When KIn2CAs [P4mm] is calculated with TPSS, the mean atomic volume is 26.8 Å3/atom.